Computed values

Crystal  System  Functional  Remark  Result
gaseous CF3I  name: trifluoroiodomethane  G0W0@ωB97X-D3(BJ)//ωB97X-D3(BJ)  -  binding energy of occupied level 1 counted down from the HOMO, degenerate levels counted once 10.8 eV; binding energy of occupied level 2 counted down from the HOMO, degenerate levels counted once 13.2 eV; binding energy of occupied level 3 counted down from the HOMO, degenerate levels counted once 15.8 eV; binding energy of occupied level 4 counted down from the HOMO, degenerate levels counted once 16.4 eV; binding energy of occupied level 5 counted down from the HOMO, degenerate levels counted once 17.4 eV; binding energy of occupied level 6 counted down from the HOMO, degenerate levels counted once 19.2 eV
gaseous CoO  name: cobalt monoxide  G0W0@ωB97X-D3(BJ)//ωB97X-D3(BJ)  not checked against measurements  binding energy of occupied level 1 counted down from the HOMO, degenerate levels counted once 8.4 eV; binding energy of occupied level 2 counted down from the HOMO, degenerate levels counted once 9.7 eV; binding energy of occupied level 3 counted down from the HOMO, degenerate levels counted once 10.3 eV; binding energy of occupied level 4 counted down from the HOMO, degenerate levels counted once 10.5 eV; binding energy of occupied level 5 counted down from the HOMO, degenerate levels counted once 10.6 eV; binding energy of occupied level 6 counted down from the HOMO, degenerate levels counted once 11.9 eV
gaseous SiH2ClBr  name: bromochlorosilane  G0W0@ωB97X-D3(BJ)//ωB97X-D3(BJ)  -  binding energy of occupied level 1 counted down from the HOMO, degenerate levels counted once 11.3 eV; binding energy of occupied level 2 counted down from the HOMO, degenerate levels counted once 12.2 eV; binding energy of occupied level 3 counted down from the HOMO, degenerate levels counted once 13.8 eV; binding energy of occupied level 4 counted down from the HOMO, degenerate levels counted once 14.3 eV; binding energy of occupied level 5 counted down from the HOMO, degenerate levels counted once 14.4 eV; binding energy of occupied level 6 counted down from the HOMO, degenerate levels counted once 18.4 eV
gaseous LiF  name: lithium fluoride  G0W0@ωB97X-D3(BJ)//ωB97X-D3(BJ)  -  binding energy of occupied level 1 counted down from the HOMO, degenerate levels counted once 11.3 eV
gaseous MgCl(NEtMe)  name: chloro(ethylmethylamido)magnesium  G0W0@ωB97X-D3(BJ)//ωB97X-D3(BJ)  -  binding energy of occupied level 1 counted down from the HOMO, degenerate levels counted once 8.0 eV
gaseous W(CO)5(PMe3)  name: pentacarbonyl(trimethylphosphine)tungsten  G0W0@ωB97X-D3(BJ)//ωB97X-D3(BJ)  not checked against measurements  binding energy of occupied level 1 counted down from the HOMO, degenerate levels counted once 7.4 eV; binding energy of occupied level 2 counted down from the HOMO, degenerate levels counted once 7.7 eV; binding energy of occupied level 3 counted down from the HOMO, degenerate levels counted once 10.3 eV; binding energy of occupied level 4 counted down from the HOMO, degenerate levels counted once 12.5 eV; binding energy of occupied level 5 counted down from the HOMO, degenerate levels counted once 13.4 eV; binding energy of occupied level 6 counted down from the HOMO, degenerate levels counted once 14.2 eV
gaseous CoCp(OH2)  name: aqua(cyclopentadienyl)cobalt  G0W0@ωB97X-D3(BJ)//ωB97X-D3(BJ)  not checked against measurements  binding energy of occupied level 1 counted down from the HOMO, degenerate levels counted once 6.0 eV; binding energy of occupied level 2 counted down from the HOMO, degenerate levels counted once 6.7 eV; binding energy of occupied level 3 counted down from the HOMO, degenerate levels counted once 6.7 eV; binding energy of occupied level 4 counted down from the HOMO, degenerate levels counted once 7.5 eV; binding energy of occupied level 5 counted down from the HOMO, degenerate levels counted once 7.9 eV; binding energy of occupied level 6 counted down from the HOMO, degenerate levels counted once 8.1 eV
gaseous MoCl2(NMe2)  name: dichloro(dimethylamido)molybdenum  G0W0@ωB97X-D3(BJ)//ωB97X-D3(BJ)  not checked against measurements  binding energy of occupied level 1 counted down from the HOMO, degenerate levels counted once 8.3 eV; binding energy of occupied level 2 counted down from the HOMO, degenerate levels counted once 8.8 eV; binding energy of occupied level 3 counted down from the HOMO, degenerate levels counted once 8.9 eV; binding energy of occupied level 4 counted down from the HOMO, degenerate levels counted once 9.8 eV; binding energy of occupied level 5 counted down from the HOMO, degenerate levels counted once 11.3 eV; binding energy of occupied level 6 counted down from the HOMO, degenerate levels counted once 11.5 eV
gaseous C6F12O  name: perfluoro(2-methyl-3-pentanone)  G0W0@ωB97X-D3(BJ)//ωB97X-D3(BJ)  -  binding energy of occupied level 1 counted down from the HOMO, degenerate levels counted once 12.0 eV; binding energy of occupied level 2 counted down from the HOMO, degenerate levels counted once 14.2 eV; binding energy of occupied level 3 counted down from the HOMO, degenerate levels counted once 14.6 eV; binding energy of occupied level 4 counted down from the HOMO, degenerate levels counted once 15.6 eV; binding energy of occupied level 5 counted down from the HOMO, degenerate levels counted once 16.0 eV; binding energy of occupied level 6 counted down from the HOMO, degenerate levels counted once 16.4 eV
gaseous tBuCOOH  name: pivalic acid  G0W0@ωB97X-D3(BJ)//ωB97X-D3(BJ)  -  binding energy of occupied level 1 counted down from the HOMO, degenerate levels counted once 10.6 eV; binding energy of occupied level 2 counted down from the HOMO, degenerate levels counted once 12.0 eV; binding energy of occupied level 3 counted down from the HOMO, degenerate levels counted once 12.2 eV; binding energy of occupied level 4 counted down from the HOMO, degenerate levels counted once 13.0 eV; binding energy of occupied level 5 counted down from the HOMO, degenerate levels counted once 13.4 eV; binding energy of occupied level 6 counted down from the HOMO, degenerate levels counted once 13.9 eV
gaseous Pt(MeCp)HMe2  name: hydridodimethyl(methylcyclopentadienyl)platinum  G0W0@ωB97X-D3(BJ)//ωB97X-D3(BJ)  not checked against measurements  binding energy of occupied level 1 counted down from the HOMO, degenerate levels counted once 8.1 eV; binding energy of occupied level 2 counted down from the HOMO, degenerate levels counted once 8.3 eV; binding energy of occupied level 3 counted down from the HOMO, degenerate levels counted once 9.5 eV; binding energy of occupied level 4 counted down from the HOMO, degenerate levels counted once 10.1 eV; binding energy of occupied level 5 counted down from the HOMO, degenerate levels counted once 10.7 eV; binding energy of occupied level 6 counted down from the HOMO, degenerate levels counted once 11.9 eV
gaseous Ge(NMe2)  name: (dimethylamido)germanium  G0W0@ωB97X-D3(BJ)//ωB97X-D3(BJ)  not checked against measurements  binding energy of occupied level 1 counted down from the HOMO, degenerate levels counted once 6.7 eV; binding energy of occupied level 2 counted down from the HOMO, degenerate levels counted once 9.1 eV; binding energy of occupied level 3 counted down from the HOMO, degenerate levels counted once 10.2 eV; binding energy of occupied level 4 counted down from the HOMO, degenerate levels counted once 10.8 eV; binding energy of occupied level 5 counted down from the HOMO, degenerate levels counted once 13.3 eV; binding energy of occupied level 6 counted down from the HOMO, degenerate levels counted once 14.0 eV
gaseous SH(NMe2)  name: (dimethylamido)hydridosulfur  G0W0@ωB97X-D3(BJ)//ωB97X-D3(BJ)  -  binding energy of occupied level 1 counted down from the HOMO, degenerate levels counted once 9.4 eV; binding energy of occupied level 2 counted down from the HOMO, degenerate levels counted once 9.5 eV; binding energy of occupied level 3 counted down from the HOMO, degenerate levels counted once 12.3 eV; binding energy of occupied level 4 counted down from the HOMO, degenerate levels counted once 13.5 eV; binding energy of occupied level 5 counted down from the HOMO, degenerate levels counted once 14.3 eV; binding energy of occupied level 6 counted down from the HOMO, degenerate levels counted once 15.8 eV
gaseous CdH2  name: cadmium dihydride  G0W0@ωB97X-D3(BJ)//ωB97X-D3(BJ)  -  binding energy of occupied level 1 counted down from the HOMO, degenerate levels counted once 10.3 eV
gaseous CrO2HEt  name: ethylhydridodioxochromium  G0W0@ωB97X-D3(BJ)//ωB97X-D3(BJ)  not checked against measurements  binding energy of occupied level 1 counted down from the HOMO, degenerate levels counted once 10.6 eV; binding energy of occupied level 2 counted down from the HOMO, degenerate levels counted once 11.2 eV; binding energy of occupied level 3 counted down from the HOMO, degenerate levels counted once 11.5 eV; binding energy of occupied level 4 counted down from the HOMO, degenerate levels counted once 12.3 eV; binding energy of occupied level 5 counted down from the HOMO, degenerate levels counted once 12.7 eV; binding energy of occupied level 6 counted down from the HOMO, degenerate levels counted once 13.0 eV
gaseous SbH2(iPr)  name: dihydrido(isopropyl)antimony  G0W0@ωB97X-D3(BJ)//ωB97X-D3(BJ)  -  binding energy of occupied level 1 counted down from the HOMO, degenerate levels counted once 9.0 eV
gaseous Zn(CH2SiMe3)Cl  name: chloro(trimethylsilylmethyl)zinc  G0W0@ωB97X-D3(BJ)//ωB97X-D3(BJ)  -  binding energy of occupied level 1 counted down from the HOMO, degenerate levels counted once 10.1 eV
gaseous PdO(OH)  name: hydroxooxopalladium  G0W0@ωB97X-D3(BJ)//ωB97X-D3(BJ)  not checked against measurements  binding energy of occupied level 1 counted down from the HOMO, degenerate levels counted once 10.4 eV; binding energy of occupied level 2 counted down from the HOMO, degenerate levels counted once 10.4 eV; binding energy of occupied level 3 counted down from the HOMO, degenerate levels counted once 11.1 eV; binding energy of occupied level 4 counted down from the HOMO, degenerate levels counted once 11.3 eV; binding energy of occupied level 5 counted down from the HOMO, degenerate levels counted once 11.7 eV; binding energy of occupied level 6 counted down from the HOMO, degenerate levels counted once 12.5 eV
gaseous NbF5  name: niobium pentafluoride  G0W0@ωB97X-D3(BJ)//ωB97X-D3(BJ)  not checked against measurements  binding energy of occupied level 1 counted down from the HOMO, degenerate levels counted once 15.3 eV; binding energy of occupied level 2 counted down from the HOMO, degenerate levels counted once 15.5 eV; binding energy of occupied level 3 counted down from the HOMO, degenerate levels counted once 16.3 eV; binding energy of occupied level 4 counted down from the HOMO, degenerate levels counted once 17.1 eV; binding energy of occupied level 5 counted down from the HOMO, degenerate levels counted once 17.9 eV; binding energy of occupied level 6 counted down from the HOMO, degenerate levels counted once 18.3 eV
gaseous TaMe2  name: dimethyltantalum  G0W0@ωB97X-D3(BJ)//ωB97X-D3(BJ)  not checked against measurements  binding energy of occupied level 1 counted down from the HOMO, degenerate levels counted once 6.5 eV; binding energy of occupied level 2 counted down from the HOMO, degenerate levels counted once 6.9 eV; binding energy of occupied level 3 counted down from the HOMO, degenerate levels counted once 7.1 eV; binding energy of occupied level 4 counted down from the HOMO, degenerate levels counted once 9.9 eV; binding energy of occupied level 5 counted down from the HOMO, degenerate levels counted once 10.9 eV; binding energy of occupied level 6 counted down from the HOMO, degenerate levels counted once 14.1 eV
gaseous CoH2F  name: fluorodihydridocobalt  G0W0@ωB97X-D3(BJ)//ωB97X-D3(BJ)  not checked against measurements; a ground state's spin is unsure; a species has a lower, rearranged form  binding energy of occupied level 1 counted down from the HOMO, degenerate levels counted once 10.6 eV; binding energy of occupied level 2 counted down from the HOMO, degenerate levels counted once 10.6 eV; binding energy of occupied level 3 counted down from the HOMO, degenerate levels counted once 12.2 eV; binding energy of occupied level 4 counted down from the HOMO, degenerate levels counted once 13.4 eV; binding energy of occupied level 5 counted down from the HOMO, degenerate levels counted once 14.0 eV; binding energy of occupied level 6 counted down from the HOMO, degenerate levels counted once 14.9 eV
gaseous MoO2(Me-amd)  name: (N,N'-dimethylacetamidinato)dioxomolybdenum  G0W0@ωB97X-D3(BJ)//ωB97X-D3(BJ)  not checked against measurements  binding energy of occupied level 1 counted down from the HOMO, degenerate levels counted once 7.7 eV; binding energy of occupied level 2 counted down from the HOMO, degenerate levels counted once 9.1 eV; binding energy of occupied level 3 counted down from the HOMO, degenerate levels counted once 10.1 eV; binding energy of occupied level 4 counted down from the HOMO, degenerate levels counted once 10.8 eV; binding energy of occupied level 5 counted down from the HOMO, degenerate levels counted once 11.3 eV; binding energy of occupied level 6 counted down from the HOMO, degenerate levels counted once 11.5 eV
gaseous SiBr(OMe)  name: bromo(methoxo)silicon  G0W0@ωB97X-D3(BJ)//ωB97X-D3(BJ)  -  binding energy of occupied level 1 counted down from the HOMO, degenerate levels counted once 9.6 eV; binding energy of occupied level 2 counted down from the HOMO, degenerate levels counted once 10.9 eV; binding energy of occupied level 3 counted down from the HOMO, degenerate levels counted once 12.3 eV; binding energy of occupied level 4 counted down from the HOMO, degenerate levels counted once 14.3 eV; binding energy of occupied level 5 counted down from the HOMO, degenerate levels counted once 16.3 eV; binding energy of occupied level 6 counted down from the HOMO, degenerate levels counted once 18.0 eV
gaseous SbMe2(tBu)  name: (tert-butyl)dimethylantimony  G0W0@ωB97X-D3(BJ)//ωB97X-D3(BJ)  -  binding energy of occupied level 1 counted down from the HOMO, degenerate levels counted once 8.2 eV
gaseous InMe2(iPr)  name: isopropyldimethylindium  G0W0@ωB97X-D3(BJ)//ωB97X-D3(BJ)  -  binding energy of occupied level 1 counted down from the HOMO, degenerate levels counted once 8.5 eV
gaseous BMe2(O2CH)  name: (formato)dimethylborane  G0W0@ωB97X-D3(BJ)//ωB97X-D3(BJ)  -  binding energy of occupied level 1 counted down from the HOMO, degenerate levels counted once 11.4 eV; binding energy of occupied level 2 counted down from the HOMO, degenerate levels counted once 12.1 eV; binding energy of occupied level 3 counted down from the HOMO, degenerate levels counted once 12.3 eV; binding energy of occupied level 4 counted down from the HOMO, degenerate levels counted once 12.7 eV; binding energy of occupied level 5 counted down from the HOMO, degenerate levels counted once 13.6 eV; binding energy of occupied level 6 counted down from the HOMO, degenerate levels counted once 14.1 eV
gaseous c-C4HF7  name: heptafluorocyclobutane  G0W0@ωB97X-D3(BJ)//ωB97X-D3(BJ)  -  binding energy of occupied level 1 counted down from the HOMO, degenerate levels counted once 12.4 eV; binding energy of occupied level 2 counted down from the HOMO, degenerate levels counted once 13.5 eV; binding energy of occupied level 3 counted down from the HOMO, degenerate levels counted once 14.2 eV; binding energy of occupied level 4 counted down from the HOMO, degenerate levels counted once 15.9 eV; binding energy of occupied level 5 counted down from the HOMO, degenerate levels counted once 16.4 eV; binding energy of occupied level 6 counted down from the HOMO, degenerate levels counted once 16.9 eV
gaseous OF2  name: oxygen difluoride  G0W0@ωB97X-D3(BJ)//ωB97X-D3(BJ)  -  binding energy of occupied level 1 counted down from the HOMO, degenerate levels counted once 13.4 eV; binding energy of occupied level 2 counted down from the HOMO, degenerate levels counted once 16.4 eV; binding energy of occupied level 3 counted down from the HOMO, degenerate levels counted once 17.1 eV; binding energy of occupied level 4 counted down from the HOMO, degenerate levels counted once 19.5 eV; binding energy of occupied level 5 counted down from the HOMO, degenerate levels counted once 20.0 eV
gaseous Mo(N2)  name: (dinitrogen)molybdenum  G0W0@ωB97X-D3(BJ)//ωB97X-D3(BJ)  not checked against measurements  binding energy of occupied level 1 counted down from the HOMO, degenerate levels counted once 7.1 eV; binding energy of occupied level 2 counted down from the HOMO, degenerate levels counted once 8.2 eV; binding energy of occupied level 3 counted down from the HOMO, degenerate levels counted once 15.7 eV; binding energy of occupied level 4 counted down from the HOMO, degenerate levels counted once 16.9 eV; binding energy of occupied level 5 counted down from the HOMO, degenerate levels counted once 19.1 eV; binding energy of occupied level 6 counted down from the HOMO, degenerate levels counted once 34.9 eV
gaseous Mo(OAc)3  name: tris(acetato)molybdenum  G0W0@ωB97X-D3(BJ)//ωB97X-D3(BJ)  not checked against measurements  binding energy of occupied level 1 counted down from the HOMO, degenerate levels counted once 8.3 eV; binding energy of occupied level 2 counted down from the HOMO, degenerate levels counted once 11.0 eV; binding energy of occupied level 3 counted down from the HOMO, degenerate levels counted once 11.3 eV; binding energy of occupied level 4 counted down from the HOMO, degenerate levels counted once 11.7 eV; binding energy of occupied level 5 counted down from the HOMO, degenerate levels counted once 12.1 eV; binding energy of occupied level 6 counted down from the HOMO, degenerate levels counted once 12.3 eV
gaseous CrO2(OH)(OiPr)  name: hydroxo(isopropoxo)dioxochromium  G0W0@ωB97X-D3(BJ)//ωB97X-D3(BJ)  not checked against measurements  binding energy of occupied level 1 counted down from the HOMO, degenerate levels counted once 11.0 eV; binding energy of occupied level 2 counted down from the HOMO, degenerate levels counted once 11.5 eV; binding energy of occupied level 3 counted down from the HOMO, degenerate levels counted once 11.7 eV; binding energy of occupied level 4 counted down from the HOMO, degenerate levels counted once 12.2 eV; binding energy of occupied level 5 counted down from the HOMO, degenerate levels counted once 12.7 eV; binding energy of occupied level 6 counted down from the HOMO, degenerate levels counted once 13.2 eV
gaseous Mo(C4H6)  name: (butadiene)molybdenum  G0W0@ωB97X-D3(BJ)//ωB97X-D3(BJ)  not checked against measurements; a ground state's spin is unsure  binding energy of occupied level 1 counted down from the HOMO, degenerate levels counted once 5.8 eV; binding energy of occupied level 2 counted down from the HOMO, degenerate levels counted once 6.6 eV; binding energy of occupied level 3 counted down from the HOMO, degenerate levels counted once 7.1 eV; binding energy of occupied level 4 counted down from the HOMO, degenerate levels counted once 7.8 eV; binding energy of occupied level 5 counted down from the HOMO, degenerate levels counted once 8.2 eV; binding energy of occupied level 6 counted down from the HOMO, degenerate levels counted once 9.1 eV